Simulation summary

Q: What does HSE06 give for H at an interstitial site in amorphous In-Ta oxide (In:Ta = 5:1 at. ratio) (mean over sites) (remark: a learned potential made the glass; not checked against measurements; in r2SCAN it would probably ionise first at most sites)?
A: The smallest activation energy for an elementary H jump between metal cations, charge state -1 is 1.01 eV.